DFT results

According to SevenNet-0 (machine-learned potential), La1 Mg1 Ni2 Sb2 (P3̄m1, No. 164) (at the lattice parameters of MgLaNi₂As₂) (remark: without LO-TO splitting) has a highest zone-center phonon of 330 cm⁻¹.

According to EV93, Ba1 Pb3 Se6 Sr2 (C2/m, No. 12) has a hole mass (harmonic mean over directions) of 0.398 m_e.

According to SevenNet-l3i5 (machine-learned potential), Hf2GeN (P63/mmc) has a shear modulus (Hill average) of 66.05 GPa, a Young's modulus (Hill average) of 176.5 GPa, an elastic constant C11 of 255.6 GPa, an elastic constant C12 of 131.9 GPa, an elastic constant C13 of 145.9 GPa and an elastic constant C33 of 253.8 GPa.

At the r²SCAN level, CaZn3S2Se2 (Amm2) shows a volume of 22.7 Å³ per atom.

At the PBEsol level, As2 Cs2 Na3 Rb1 (R3̄m, No. 166) shows a calculated band gap of 0.15 eV.

At the MACE-MPA-0 (machine-learned potential) level, Cd1 Cu2 Ti6 (Fmmm, No. 69) shows a volume of 16.3 Å³ per atom.

At the r2SCAN+rVV10 level, Cd1 Cl2 O2 Pb2 (C2/m, No. 12) shows a mean distance from Pb to its 3 nearest neighbours of 2.323 Å.

According to r²SCAN, Co2 Pd1 Si2 (P4/mbm, No. 127) has a volume of 11.5 Å³ per atom.

According to OFR2, As3 Ca4 Cu4 Sb1 (I4mm, No. 107) has a volume of 19.8 Å³ per atom.

According to r²SCAN, BaSrScNbO6 (Cm) (+1% biaxial strain in the (001) plane, other dimensions held) has an energy relative to the unstrained cell of 3.114 meV/atom and a mean in-plane stress, positive in tension of 3.599 GPa.

According to PBEsol, YZn3 (Pm-3m) has a density of 6.435 g/cm³, a mean distance to the nearest neighbour of 2.963 Å, a lattice constant a of 4.190 Å and a mean distance from the Zn site to its 12 nearest neighbours of 2.963 Å.

According to HISS, AgSe (C2/m) (remark: doubtful: it relaxed to a cell whose proportions differ from the given one's by over 8%) has a calculated band gap of 0.00 eV.

According to TM, Al1 N1 Y3 (Pm3̄m, No. 221) (+1.6% equibiaxial strain in (111)) has a volume of 22.0 Å³ per atom.

According to CHGNet 0.3.0 (machine-learned potential), Ca1 Ir1 Rh3 Y1 (R3m, No. 160) (shear strain of +2.4% between the [0001] and [11̄00] directions) has a lowest optical phonon at the zone centre (negative if imaginary) of 60.94 cm⁻¹.

At the r²SCAN level, Ca1 O6 Te1 Ti1 (P312, No. 149) shows a hole mass (harmonic mean over directions) of 5.563 m_e.

According to PBEsol, Ba1 Bi1 O6 Sr1 Ta1 (R3, No. 146) has a shear modulus (Hill average) of 48.38 GPa, a Young's modulus (Hill average) of 128.2 GPa, a highest zone-centre vibration of the computed cell of 753.6 cm⁻¹, an energy of mixing from Ba2BiTaO6 and Sr2BiTaO6 in the R-3 structure of 3.189 meV/atom, a Poisson's ratio (Hill average) of 0.325 and a longitudinal speed of sound in a polycrystal of 4.898 km/s.

According to RPA@r2SCAN, Al1 Mo1 O4 (Cmmm, No. 65) has a formation energy of -2.49 eV per atom.

According to r²SCAN, HfTi3Ge2 (I4mm) has a volume of 17.0 Å³ per atom.

At the PET-OMat-S+D3(BJ) (machine-learned potential) level, As4 Ga4 In1 P1 (R3m, No. 160) (external pressure of 1 GPa) shows a volume of 23.1 Å³ per atom.

According to PET-OMat-S (machine-learned potential), Ir5 Mo1 (Cmmm, No. 65) (external pressure of 12 GPa) has a lowest optical phonon at the zone centre (negative if imaginary) of 115.2 cm⁻¹.

At the r²SCAN level, N4 Ti1 W2 Zr1 (Amm2, No. 38) (at the lattice parameters of TiNbW₂N₄) shows a density of states within about 0.2 eV of the Fermi level of 0.140 states/eV per atom.

At the r2SCAN+SOC level, InLaPt2Al2 (P-3m1) shows a volume of 20.2 Å³ per atom.

At the WC level, Sn2 Ta1 Ti3 (P3̄m1, No. 164) shows a calculated band gap of 0.00 eV.

According to LDA, NbIr2Cu (I4/mmm) has a density of states within about 0.2 eV of the Fermi level of 0.590 states/eV per atom and a mean Fermi velocity of 5.046 10⁵ m/s.